Computed values

According to DFT-HSE06, rhombohedral Al4C3(11-20) surface (8.4 Å film) has an ionisation energy of 5.21 eV. At the MACE-MPA-0 (machine-learned potential) level, a neutral missing Cu atom (site 1 of 3) in SnCuO2 (space group Pm) (24-atom cell, from the pure elements) shows a defect formation enthalpy ΔHf of 1.05 eV. According to PET-OMat-S (machine-learned potential), the (100) surface of RuGa3 (space group P42/mnm) (6.4 Å film) has a surface energy per unit area of 1.70 J/m². According to DFT-PBEsol, a neutral missing O atom (site 16 of 16) in Ba3SrMo4O16 (space group P1) (24-atom cell, from the pure elements) has a defect formation enthalpy ΔHf of 5.21 eV. At the DFT-PBEsol level, LiScS2(11-20) surface (space group R-3m) (3.7 Å film) (remark: doubtful: it includes the strain energy of another functional's geometry) shows a surface energy per unit area of 0.71 J/m². At the SevenNet-0 (machine-learned potential) level, a neutral missing Nb atom in Ta2NbC3 (space group P-3m1) (24-atom cell, from the pure elements) shows a defect formation enthalpy ΔHf of 3.20 eV. At the SCAN level, In replacing Si in β-Si3N4 (1 in 12) (remark: doubtful: the moment doesn't fit the electron count, so bands are partly filled on this k-mesh) shows a calculated maximum bandgap in the neighbourhood of the Fermi energy of 4.400 eV and a calculated electronic gap between occupied and empty levels of 0.000 eV. Experiment gives undoped Si3N4 (amorphous) a band gap of 5.0 eV (298 K). According to PET-MAD-S 1.6 (machine-learned potential), Zr4CP4 (space group I4/mmm) has a cell volume per atom of 24.2 Å³/atom. According to DFT-PBE, Ga3As2Sb(010) surface (space group Imm2) (6.3 Å film) (remark: doubtful: the gap is so narrow that the bands may be crossed or inverted) has a calculated VBM–CBM gap of 0.04 eV. According to DFT-PBE, an atomically thin sheet of Sb2S3 (space group C2/m) (2 layers) has an EA of 4.70 eV. At the PBEsol+D3(BJ) level, hcp Cu(10-11) surface (3.9 Å film) shows an average DOS within approximately ±0.2 eV of the Fermi level of 0.357 states/eV per atom. At the DFT-PBE level, TaNbN2(010) surface (space group Imm2) (8.6 Å film) shows a surface energy per unit area of 3.14 J/m². According to MS2, neutral Si on the Sn site in SnSiO4 (space group Cmmm) (24-atom cell, from the pure elements) (remark: doubtful: it includes the strain energy of another functional's geometry) has a defect formation enthalpy ΔHf of -2.12 eV. At the DFT-HSE06 level, a sheet of W3MoS8 (space group Cm) (1 layer) shows an ionisation energy of 6.17 eV. At the DFT-r2SCAN level, Fe replacing Zn (site 3 of 5) in MgZn5O6 (space group Cm) (10% Fe) (remark: doubtful: the moment doesn't fit the electron count, so bands are partly filled on this k-mesh) shows a total spin magnetic moment of the cell of 4.272 μ_B and a largest local magnetic moment (spin contribution) of 3.364 μ_B. According to DFT-PBE, Cl substituting for S (next to 3 Sn) in ZrSn3S8 (space group R-3m) (1 in 32) has an a-axis lattice constant of 7.503 Å, a lattice parameter c of 18.23 Å, a doped-site bond distance d_avg, averaged over the 3 nearest neighbours of 2.800 Å and a relative change in volume per atom of 0.760 %. According to DFT-r2SCAN, rock-salt ZrC(001) surface (14.0 Å film) has an average DOS within approximately ±0.2 eV of the Fermi level of 0.147 states/eV per atom. At the HSE06@PBE level, HgZnSSe(11-20) surface (space group R3m) (8.1 Å film) shows a calculated VBM–CBM gap of 2.11 eV. At the SevenNet-l3i5 (machine-learned potential) level, the (010) surface of orthorhombic NiGe (space group Pnma) (6.9 Å film) shows a surface energy per unit area of 1.22 J/m². According to DFT-r2SCAN, a neutral missing Ta atom in cubic TaC (32-atom cell) has an average nearest-neighbor outward relaxation at the defect site of 0.019 Å and a maximum atomic displacement in the host lattice of 0.067 Å. According to PET-OMAD-S (machine-learned potential), Al2SbAs (space group Pmc21) has a GH of 30.33 GPa, a Hill Young's modulus EH of 77.43 GPa, a maximum phonon frequency at Γ (simulation cell) of 342.9 cm-1, a Poisson's ratio (Voigt–Reuss–Hill average) of 0.276, an empirical-model Hv of 4.580 GPa and a longitudinal wave speed cL in a polycrystal of 4.937 km s⁻¹. At the DFT-PBE level, TlBiSe2(11-20) surface (space group R-3m) (8.6 Å film) shows an ionisation energy of 4.70 eV. At the DFT-PBEsol level, Sc3Hf2ZrFeTe2 (space group Amm2) (remark: doubtful) shows a total magnetic moment per atom of 0.02 Bohr magnetons per atom. According to DFT-PBE, SrAl2S4 (space group Cccm) has a cell volume per atom of 24.1 Å³/atom.